Calculated properties

We ran r2SCAN on Cu2MgTiO4 [C2/m] and found that its incompressibility is 144 GPa.

We ran r2SCAN on Re2NbB6 [Cmcm] and found that its incompressibility is 315 GPa.